Computed values

MACE-MPA-0+D3(BJ) (machine-learned potential) run on trigonal HfSnSe₄ (space group #164), point defect I_Se (next to 3 Hf), 1 in 16 finished: ΔE_sub = 0.1 eV